Computed values

According to DFT-r2SCAN, interstitial F near the interface of amorphous Al2O3 on amorphous InGaZn4O7 (0.1 Å into the amorphous Al2O3 from interface 1, bonded to 1 Al + 1 Zn at charge +1, bonded to 2 Al at charge -1) (remark: one site in one model; one charge is only metastable; the glass itself may hold the carrier; includes a wider rearrangement of the stack; the defect moves or rebonds away from this site; not converged with the cell's size; the same calculation in HSE06 missed its lab check) has a transition level above valence band of amorphous InGaZn4O7 (0/-1) of 0.08 eV. According to TASK, a regular O atom (as a self-trapping site) near the interface of amorphous HfO2 on amorphous InGaZn4O7 (3.6 Å from interface 2 in a-HfO$_2$, coordinated by 3 Hf) (remark: one site in one model; one charge is only metastable; the glass itself may hold the carrier; not converged with the cell's size; the same calculation in HSE06 missed its lab check) has a transition level above valence band of amorphous InGaZn4O7 (+2/+1) of -0.19 eV.